Q: What does OFR2 give for triclinic In₄N₂PAs in P1?
A: The mean density of states in a window of roughly ±0.4 eV centred on EF is 0.140 states/eV per atom.

Task: estimate the optPBE-vdW result for Ti replacing Hf in hexagonal Hf₂Zr₇ intermetallic in P6̄2m (1 of 6 replaced).
Answer: mean density of states in a window of roughly ±0.4 eV centred on EF 1.204 states/eV per atom

Task: estimate the r²SCAN+D3(BJ)+SOC result for the (110) surface of tetragonal Y₂PtAl intermetallic in P4/mmm (5.0 Å thin film).
Answer: theoretical band gap 0.00 eV

Q: What does r²SCAN+SOC give for the (100) surface of tetragonal Sc₂NbSi₂ (scandium niobium silicide) in P4/mbm (13.7 Å thin film)?
A: The mean density of states in a window of roughly ±0.2 eV centred on EF is 0.929 states/eV per atom.

Q: What does r2SCAN meta-GGA give for Pb substituting for Bi in rhombohedral Bi in R-3m (1 in 32) (remark: doubtful)?
A: The mean density of states in a window of roughly ±0.4 eV centred on EF is 0.225 states/eV per atom.

Task: estimate the r2SCAN meta-GGA result for orthorhombic HfTiRh₂Si₂ (hafnium titanium rhodium silicide) in Pmn2₁.
Answer: avg. distance from Hf to its 11 NNs 2.852 angstrom

Task: estimate the DFT (PBEsol) result for monoclinic MnFeAu₄Pd₃ intermetallic in Cm.
Answer: magnetic moment 0.86 μ_B/atom

Q: What does r2SCAN meta-GGA give for Al replacing Fe in tetragonal Hf₄FePt intermetallic in P4/mcc (1 of 4 replaced)?
A: The ΔE_sub is -0.14 eV.